Calculated properties

Calculations on the etch step (*O)3Si(OSi(CH3)3) + HF(g) + NH3(g) → (*O)2SiF(OSi(CH3)3) + *OH + NH3(g) (HF breaking the Si-O back bond, with NH3 as the proton's relay) on amorphous SiO2 bearing 2.1 trimethylsiloxy groups and 2.1 OH groups per nm² (at the Si that starts bonded to O at 1.59, O at 1.61, O at 1.65 and O at 1.65 Å, whose 1.61 Å bond breaks, 1.45 nm² cell) with HSE06-D3(BJ)//r²SCAN+rVV10 with a CCSD(T) cluster correction (remark: r2SCAN+rVV10 missed its lab check on barriers; one patch of a glass that a learned potential made; one site of one small amorphous model) yield an activation barrier (from the adsorbed state) of 0.91 eV, a transition-state energy (relative to the separated reactants) of -0.33 eV and a reverse barrier (from the adsorbed products) of 0.31 eV.